| formula | system | functional | remark | result |
|---|---|---|---|---|
| amorphous Al2SiO5 | reaction Si-O + HCl → Si-Cl + H-O of one molecule with one Si-O bond, at one 1.63 Å bond picked as typical, with the attacked Si bonded to 4 O, and the leaving O to 2 Si at an angle of 137° to the bond, with the molecule beside it, before it reacts | r2SCAN+rVV10 | a learned potential made the glass; other bonds change too | Bader charge on the attacked Si atom 3.27 e; net atomic charge of the leaving O from Bader analysis -1.65 e; Bader charge of the chlorine from the molecule -0.35 e; Bader effective charge of the H atom that undergoes transfer 0.34 e |
| non-crystalline SiOCN with 11 atom % H (represented by Si<sub>40</sub>O<sub>40</sub>N<sub>18</sub>C<sub>10</sub>H<sub>14</sub>) | reaction Si-N + CH3OH → Si-OCH3 + H-N of one molecule with one Si-N bond, at one 1.74 Å bond picked as typical, with the attacked Si bonded to 2 O and 2 N, and the leaving N to 3 Si at angles of 107° and 124° to the bond, before the molecule comes | r2SCAN+rVV10 | the glass is a bond-switching model | Bader charge on the attacked Si atom 3.18 e; net atomic charge of the leaving N from Bader analysis -2.32 e |
| a-Na<sub>2</sub>Si<sub>2</sub>O<sub>5</sub> | reaction Si-O + HF → Si-F + H-O of one molecule with one Si-O bond, before the reactant molecule is introduced, at a 1.61 Å bond chosen as representative, target Si bound to 4 O, leaving-group O shared by 2 Si with a bridging angle of 162° | r2SCAN+rVV10 | a learned potential made the glass | Bader charge on the attacked Si atom 3.26 e; net atomic charge of the leaving O from Bader analysis -1.66 e |
| a-SiC:H (42 at.% H, Si<sub>40</sub>C<sub>44</sub>H<sub>60</sub>) | reaction Si-C + H2S → Si-SH + H-C of one molecule with one Si-C bond, at one 1.9 Å bond picked for a low transition state, with the attacked Si bonded to 4 C, and the leaving C to 4 Si at angles of 84°, 104° and 136° to the bond, at the transition state | r2SCAN+rVV10 | the glass is a bond-switching model | Bader charge on the attacked Si atom 2.63 e; net atomic charge of the leaving C from Bader analysis -2.07 e; Bader charge of the sulfur from the molecule -0.48 e; Bader effective charge of the H atom that undergoes transfer -0.05 e |
| amorphous Si2N2O | reaction Si-O + H2S → Si-SH + H-O of one molecule with one Si-O bond, at one 1.63 Å bond picked for a low transition state, with the attacked Si bonded to 3 O and 1 N, and the leaving O to 2 Si at an angle of 122° to the bond, with the molecule beside it, before it reacts | r2SCAN+rVV10 | a learned potential made the glass | Bader charge on the attacked Si atom 3.19 e; net atomic charge of the leaving O from Bader analysis -1.63 e; Bader charge of the sulfur from the molecule -0.01 e; Bader effective charge of the H atom that undergoes transfer 0.02 e |
| hydrogenated amorphous silicon, with 10% H (modelled as H12Si108) | reaction Si-Si + HBr → Si-Br + H-Si of one molecule with one Si-Si bond, at one 2.35 Å bond picked as typical, with the attacked Si bonded to 4 Si, and the leaving Si to 4 Si at angles of 98°, 100° and 102° to the bond, before the molecule comes | r2SCAN+rVV10 | a learned potential made the glass | Bader charge on the attacked Si atom 0.03 e; net atomic charge of the leaving Si from Bader analysis 0.05 e |
| a-Hf<sub>2</sub>Si<sub>2</sub>O<sub>5</sub>N<sub>2</sub> | reaction Si-N + HBr → Si-Br + H-N of one molecule with one Si-N bond, at one 1.78 Å bond picked for a low transition state, with the attacked Si bonded to 2 O and 2 N, and the leaving N to 1 Si and 3 Hf at angles of 98°, 112° and 136° to the bond, in the product | r2SCAN+rVV10 | a learned potential made the glass; other bonds change too | Bader charge on the attacked Si atom 3.09 e; net atomic charge of the leaving N from Bader analysis -1.62 e; Bader charge of the bromine from the molecule -0.67 e; Bader effective charge of the H atom that undergoes transfer 0.37 e |
| borophosphosilicate glass with three B and two P to 14 Si (modelled as Si28B6P4O75) | reaction Si-O + HBr → Si-Br + H-O of one molecule with one Si-O bond, at one 1.62 Å bond picked for a low transition state, with the attacked Si bonded to 4 O, and the leaving O to 1 B and 1 Si at an angle of 123° to the bond, before the molecule comes | r2SCAN+rVV10 | the glass is a bond-switching model | Bader charge on the attacked Si atom 3.26 e; net atomic charge of the leaving O from Bader analysis -1.62 e |
| a-Si<sub>4</sub>O<sub>5</sub>N<sub>2</sub> | reaction Si-N + H2 → Si-H + H-N of one molecule with one Si-N bond, at one 1.8 Å bond picked for a low transition state, with the attacked Si bonded to 3 N and 1 O, and the leaving N to 3 Si at angles of 88° and 129° to the bond, in the product | r2SCAN+rVV10 | a learned potential made the glass | Bader charge on the attacked Si atom 3.04 e; net atomic charge of the leaving N from Bader analysis -1.98 e; Bader charge of the molecule's attacking hydrogen -0.69 e; Bader effective charge of the H atom that undergoes transfer 0.44 e |
| amorphous SiBCN with 8% H (modelled as Si28B24N54C8H10) | reaction Si-C + CH3OH → Si-OCH3 + H-C of one molecule with one Si-C bond, at one 1.82 Å bond picked for a low transition state, with the attacked Si bonded to 3 N and 1 C, and the leaving C to 1 B and 2 Si at angles of 106° and 133° to the bond, with the molecule beside it, before it reacts | r2SCAN+rVV10 | the glass is a bond-switching model; other bonds change too | Bader charge on the attacked Si atom 3.04 e; net atomic charge of the leaving C from Bader analysis -2.58 e; Bader charge of the oxygen from the molecule -1.20 e; Bader effective charge of the H atom that undergoes transfer 0.62 e |
| organosilicate glass (SiCOH) with CH2 as a quarter of its bridges (modelled as Si32C16O48H32) | reaction Si-C + CH3OH → Si-OCH3 + H-C of one molecule with one Si-C bond, at one 1.88 Å bond picked as typical, with the attacked Si bonded to 2 O and 2 C, and the leaving C to 2 H and 2 Si at angles of 107°, 108° and 118° to the bond, in the product | r2SCAN+rVV10 | the glass is a bond-switching model | Bader charge on the attacked Si atom 3.14 e; net atomic charge of the leaving C from Bader analysis -0.81 e; Bader charge of the oxygen from the molecule -1.39 e; Bader effective charge of the H atom that undergoes transfer 0.04 e |
| porous organosilica glass (SiCOH) with Me/Si = 2/3 (simulation cell: Si<sub>27</sub>C<sub>18</sub>O<sub>45</sub>H<sub>54</sub>) | reaction Si-CH3 + HBr → Si-Br + CH4 of one molecule with one Si-CH3 bond, product state for one representative 1.84 Å Si–C bond, attacked Si initially coordinated by 3 O and 1 C, leaving C by 3 H and 1 Si at 110°, 111° and 112° to that bond | r2SCAN+rVV10 | the glass is a bond-switching model | Bader charge on the attacked Si atom 3.16 e; Bader charge of the bromine from the molecule -0.72 e |
| amorphous SiOₓ with x = 1.5 (modelled as Si44O66) | reaction Si-Si + H2 → Si-H + H-Si of one molecule with one Si-Si bond, at one 2.41 Å bond picked as typical, with the attacked Si bonded to 4 Si, and the leaving Si to 2 O and 2 Si at angles of 102°, 110° and 118° to the bond, with the molecule beside it, before it reacts | r2SCAN+rVV10 | the glass is a bond-switching model | Bader charge on the attacked Si atom 0.26 e; net atomic charge of the leaving Si from Bader analysis 1.82 e; Bader charge of the molecule's attacking hydrogen 0.00 e; Bader effective charge of the H atom that undergoes transfer 0.00 e |
| non-crystalline silicon oxycarbide containing 9 atom % C but no H (simulation cell Si<sub>42</sub>C<sub>10</sub>O<sub>64</sub>) | reaction Si-C + H2S → Si-SH + H-C of one molecule with one Si-C bond, at one 1.94 Å bond picked for a low transition state, with the attacked Si bonded to 3 O and 1 C, and the leaving C to 4 Si at angles of 106°, 110° and 114° to the bond, at the transition state | r2SCAN+rVV10 | the glass is a bond-switching model | Bader charge on the attacked Si atom 3.12 e; net atomic charge of the leaving C from Bader analysis -2.70 e; Bader charge of the sulfur from the molecule -0.24 e; Bader effective charge of the H atom that undergoes transfer 0.16 e |
| hydrogenated silicon-rich silicon nitride (SRN, a-SiN:H, H atomic fraction 13%) represented by Si<sub>52</sub>N<sub>56</sub>H<sub>16</sub> | reaction Si-Si + HCl → Si-Cl + H-Si of one molecule with one Si-Si bond, at one 2.41 Å bond picked as typical, with the attacked Si bonded to 1 H, 2 N and 1 Si, and the leaving Si to 3 N and 1 Si at angles of 107°, 110° and 111° to the bond, in the product | r2SCAN+rVV10 | the glass is a bond-switching model | Bader charge on the attacked Si atom 2.96 e; net atomic charge of the leaving Si from Bader analysis 2.98 e; Bader charge of the chlorine from the molecule -0.78 e; Bader effective charge of the H atom that undergoes transfer -0.68 e |
| organosilicate glass (SiCOH) with CH3/Si = 1 (Si<sub>22</sub>C<sub>22</sub>O<sub>33</sub>H<sub>66</sub> model) | reaction Si-CH3 + H2S → Si-SH + CH4 of one molecule with one Si-CH3 bond, pre-reaction complex at one representative 1.85 Å Si–C bond, attacked Si coordinated by 3 O and 1 C, leaving C by 3 H and 1 Si at 110°, 111° and 112° to that bond | r2SCAN+rVV10 | the glass is a bond-switching model | Bader charge on the attacked Si atom 3.15 e; net atomic charge of the leaving C from Bader analysis -0.76 e; Bader charge of the sulfur from the molecule 0.03 e; Bader effective charge of the H atom that undergoes transfer -0.01 e |